{"compound": "isolated slab of 6 cation layers cleaved from bulk rutile GeO₂ (P42/mnm) along the (110) plane", "system": "2×1 surface cell, unpassivated, 2 N substituting O plus 1 O vacancy per 36 Å² cell, dopants in the outermost cation layer", "method": "r2SCAN+rVV10", "remark": "not checked against measurements", "average number of cation neighbors of N": 3, "mean N bond distance [Å]": 1.870, "mean Bader charge q_B of nitrogen [e]": -1.50, "min. N–N pair distance [Å]": 3.60, "minimum N–oxygen vacancy separation [Å]": 2.60, "mean Δ(bond vector) far from dopants [Å]": 0.00}